Simulation summary

At the r²SCAN+rVV10 level, tetragonal thallium indium ditelluride in I4/mcm shows a wavenumber of the softest optical phonon of 22 1/cm, a top of the phonon spectrum at Γ with the LO–TO correction applied of 189 1/cm and a vibrational frequency of thallium moving in phase with its own copies of 38 1/cm.
At the r²SCAN+rVV10 level, molybdenum trioxide in Pmc2_1 shows a wavenumber of the softest optical phonon of 17 1/cm and a top of the phonon spectrum at Γ with the LO–TO correction applied of 1022 1/cm.
At the r²SCAN+rVV10 level, SrBa2I6 in I4/mmm shows a wavenumber of the softest optical phonon of 25 1/cm and a frequency of the highest phonon mode of 127 1/cm.
At the r²SCAN+rVV10 level, SnCdNa2Te4 in I-42m shows a wavenumber of the softest optical phonon of 44 1/cm, a top of the phonon spectrum at Γ with the LO–TO correction applied of 201 1/cm and a vibrational frequency of sodium moving in phase with its own copies of 89 1/cm.
At the r²SCAN+rVV10 level, potassium pentaselenide in Cmcm shows a wavenumber of the softest optical phonon of 36 1/cm, a top of the phonon spectrum at Γ with the LO–TO correction applied of 258 1/cm and a vibrational frequency of potassium moving in phase with its own copies of 112 1/cm.
At the r²SCAN+rVV10 level, PbSc2Se4 in Pnma shows a wavenumber of the softest optical phonon of 26 1/cm and a top of the phonon spectrum at Γ with the LO–TO correction applied of 298 1/cm.
At the r²SCAN+rVV10 level, scandium chloride in R-3 shows a wavenumber of the softest optical phonon of 86 1/cm and a top of the phonon spectrum at Γ with the LO–TO correction applied of 397 1/cm.
According to r²SCAN+rVV10, PdBeLiBr5 in P2_1/m has a wavenumber of the softest optical phonon of 13 1/cm, a top of the phonon spectrum at Γ with the LO–TO correction applied of 580 1/cm, a total width of the hyperbolic bands of 164 1/cm and a frequency of the softest polar mode of 202 1/cm.
At the r²SCAN+rVV10 level, α-sodium antimony disulfide shows a wavenumber of the softest optical phonon of 58 1/cm, a top of the phonon spectrum at Γ with the LO–TO correction applied of 338 1/cm and a vibrational frequency of sodium moving in phase with its own copies of 152 1/cm.
According to r²SCAN+rVV10, LiSrBi in Pnma has a wavenumber of the softest optical phonon of 51 1/cm and a top of the phonon spectrum at Γ with the LO–TO correction applied of 332 1/cm.
At the r²SCAN+rVV10 level, SrBiO2Cl in P4/mmm shows a wavenumber of the softest optical phonon of 20 1/cm, a top of the phonon spectrum at Γ with the LO–TO correction applied of 522 1/cm and a total width of the hyperbolic bands of 257 1/cm.
At the r²SCAN+rVV10 level, Be4NaP3 in Cmcm shows a wavenumber of the softest optical phonon of 107 1/cm, a top of the phonon spectrum at Γ with the LO–TO correction applied of 639 1/cm and a vibrational frequency of sodium moving in phase with its own copies of 175 1/cm.
At the r²SCAN+rVV10 level, La2O2(SO4) in C2/c shows a wavenumber of the softest optical phonon of 89 1/cm, a top of the phonon spectrum at Γ with the LO–TO correction applied of 1207 1/cm, a total width of the hyperbolic bands of 488 1/cm and a frequency of the softest polar mode of 89 1/cm.
At the r²SCAN+rVV10 level, ordered Cs2.5K0.5As in P4/mmm shows a wavenumber of the softest optical phonon of -35 1/cm and a top of the phonon spectrum at Γ with the LO–TO correction applied of 118 1/cm.
According to r²SCAN+rVV10, AgRbCs3I3 in R-3m has a wavenumber of the softest optical phonon of 30 1/cm, a top of the phonon spectrum at Γ with the LO–TO correction applied of 93 1/cm and a vibrational frequency of rubidium moving in phase with its own copies of 53 1/cm.
According to r²SCAN+rVV10, SnNaP in P3m1 has a wavenumber of the softest optical phonon of 109 1/cm, a top of the phonon spectrum at Γ with the LO–TO correction applied of 327 1/cm and a vibrational frequency of sodium moving in phase with its own copies of 131 1/cm.
At the r²SCAN+rVV10 level, ScICl4 in C2/m shows a wavenumber of the softest optical phonon of 58 1/cm and a top of the phonon spectrum at Γ with the LO–TO correction applied of 351 1/cm.
According to r²SCAN+rVV10, Al(N3)Cl2 in C2/m has a wavenumber of the softest optical phonon of 87 1/cm, a top of the phonon spectrum at Γ with the LO–TO correction applied of 2285 1/cm, a total width of the hyperbolic bands of 310 1/cm and a frequency of the softest polar mode of 147 1/cm.